Calculated properties

Formula	Space group	Theory	Result
Nb6BiSb	#200	SevenNet-0 (machine-learned potential)	modulus of rigidity (Hill average) 51.82 GPa; polycrystalline Young's modulus (Hill) 139.7 GPa; highest Γ-point phonon frequency of the simulation cell 171.9 cm^-1; mixing enthalpy with respect to Pm-3n Nb3Sb and Pm-3n Nb3Bi 5.852 meV atom⁻¹; Poisson's ratio (Hill) 0.348; aggregate compressional wave velocity V_P 4.801 km s⁻¹
HfSnGe4Si2O16	#8	MACE-MPA-0 (machine-learned potential)	formation energy per atom -2.2 eV/atom